Computed values

2H-WSe2 [P63/mmc], vacancy of W next to interstitial H, 2H polytype, at the measured lattice, charge +1
functional: r²SCAN
remark: such values missed their lab check, which had only other elements; the ground state's spin is unsure
ΔE$_B$(Se 3d) w.r.t. perfect bulk (initial-state approx., 1 atom, 0.6 Å from defect center): 0.78 eV
initial-state W 4f core-level binding-energy shift relative to the perfect crystal, averaged over 2 atoms 2.6 Å from the defect center: 0.63 eV
ΔE$_B$(Se 3d) w.r.t. perfect bulk (initial-state approx., 1 atom, 2.8 Å from defect center): 0.34 eV
initial-state Se 3d core-level binding-energy shift relative to the perfect crystal, averaged over 2 atoms 2.9 Å from the defect center: -0.07 eV
ΔE$_B$(Se 3d) w.r.t. perfect bulk (initial-state approx., 1 atom, 3.3 Å from defect center): 0.47 eV
initial-state Se 3d core-level binding-energy shift relative to the perfect crystal, averaged over 2 atoms 3.7 Å from the defect center: 0.40 eV